First-principles data

We ran HSE06 ΔSCF on r2SCAN+rVV10 geometries on a surface O atom (bonded to H and 2 Al; donating an H bond to O; 2.5 Å below the adsorbate-free surface's top heavy atom) beside reacted SiCl2 (turned into Cl2HOSi (with OH from the slab, on Al)) on amorphous Al<sub>2</sub>O<sub>3</sub> with a surface OH density of 7.2 nm⁻² (coverage 0.90 per nm²) (remark: its lab check passed, but had no case like this; one small patch, and a learned potential made the glass; the surface is metastable, as it has a lower form; other products may be lower) and found that its O 1s XPS peak position on a binding-energy scale zeroed at the adsorbate-free surface's vacuum level and calibrated with one measured line is 537.81 eV and its O 1s binding energy shift relative to the substrate peak is 1.82 eV.